crystal, system, functional, remark, energetically favored charge state with the Fermi level at the top of the valence band of amorphous In2O3 [e], "q(EF = E_CBM), a-In2O3 [e]"
oxygen interstitial near the heterointerface of an amorphous HfO2 film on amorphous In2O3, "1.4 Å into the amorphous In2O3 from interface 1, bonded to 2 In + 1 O at charge +2, bonded to 4 In at charge -2", r2SCAN, one site in one model; shallow levels aren't counted; includes a wider rearrangement of the stack; the defect moves or rebonds away from this site; its depth differs with its charge, 2, -2